Computed values

[MACE-MPA-0 (machine-learned potential)] LiAgO [R3m, No. 160]: lowest optical-branch frequency at the BZ center (negative for an imaginary mode) = 31.98 1/cm